Simulation summary

Crystal	Symmetry	System	Functional	Result
NaCl-type HgTe	-	-	PBE+SOC	density of states within about 0.2 eV of the Fermi level 0.546 states/eV per atom; mean Fermi velocity 6.914 10⁵ m/s
KFeTe2	C2/c	+3% biaxial strain in the (010) plane	PBE	lattice constant a 8.035 Å; lattice constant b 12.44 Å; lattice constant c 6.110 Å; density 4.137 g/cm³; mean distance to the nearest neighbour 2.852 Å; shortest distance from Fe to its first shell of neighbours 2.556 Å